Crystal	Space group	Method	Bulk modulus K [GPa]
RuCo2PtSi8 (ruthenium cobalt platinum silicide)	Pmmm, #47	MACE-MPA-0 (machine-learned potential)	160
SnGe3Se3Te	Pm, #6	rev-vdW-DF2	27